Simulation summary

I1 K1 Mg1 Ni1 O6 (space group P312) was studied in DFT (r2SCAN) (remark: doubtful), where its hole effective mass (harmonic mean over directions) equals 3.650 mₑ.
Mg1 O6 Sn5 (space group Pm) was studied in DFT (LDA), where its hole effective mass (harmonic mean over directions) equals 0.958 mₑ.